Simulation summary

1. Cd3SSeTe in P63mc, (10-10) surface, 3.8 Å film: r2SCAN electron affinity (EA) 3.6 eV
2. KFeAgF6 in C2, (100) surface, 11.8 Å film: r2SCAN surface energy 0.4 J/m^2
3. Cs3MnCl5 in I4/mcm, tetragonal: LDA computed largest spacing between adjacent energy levels near the Fermi level 3.014 eV, computed highest occupied to lowest unoccupied eigenvalue gap 3.014 eV
4. (100)-oriented U2Fe2Sn surface in P4/mbm, tetragonal, 10.8 Å film: PBEsol surface energy 1.9 J/m^2
5. (11-20)-oriented TiCoSi4 surface in R-3m, rhombohedral, 5.4 Å film: HSEsol average DOS within approximately ±0.2 eV of the Fermi level 0.313 states/eV per atom
6. delafossite CuInO2 in R-3m, rhombohedral, point defect S_{O}, 1 in 14: PBEsol substitution energy 2.3 eV
7. diamond cubic Sn, point defect Lu_{Sn}, 3.12% Lu: PBEsol average DOS within approximately ±0.4 eV of the Fermi level 0.215 states/eV per atom
8. Ca4MgTe5 in R-3m, rhombohedral: HSE06 a-axis length 4.447 Å, c-axis length 54.56 Å, density 4.386 g/cm³, average distance from each atom to its closest neighbor 3.129 Å, minimum interatomic distance 3.028 Å
9. α-V2O5, point defect Br_{O} (1-fold site), 1 in 20: vdW-DF net spin magnetisation per cell 1 μB, highest spin moment of any atom 0.249 μB
10. La2Ni4P3 in I-4m2, tetragonal, neutral point defect La_{i}, 36-atom cell, from the pure elements: HSE06 (remark: doubtful: it includes the strain energy of another functional's geometry) defect formation enthalpy ΔH_f 2.2 eV
11. Ag3Pd5 in Imm2: LDA average DOS within approximately ±0.4 eV of the Fermi level 0.990 states/eV per atom
12. AuInO2 in R-3m, rhombohedral: HSE06 atomic volume 15 Å³ per atom
13. BaCa2Au2 in I4/mmm, tetragonal: SevenNet-0 (machine-learned potential) lowest zone-center optical phonon frequency (negative if imaginary) 31.57 cm^-1
14. CoNiCu4 in Cm, monoclinic: PBEsol minimum interatomic distance 2.407 Å
15. Co8P8Te5Se3 in P1, triclinic: r²SCAN+rVV10 hole effective mass m_h* harmonically averaged over directions 0.482 m_0, CoPSe–CoPTe mixing energy (Pbca endmembers as reference) 20.55 meV atom⁻¹
16. HfTi5N5 in C2/m, monoclinic, point defect W_{Hf}, 1 in 4: vdW-DF-C09 average DOS within approximately ±0.4 eV of the Fermi level 0.478 states/eV per atom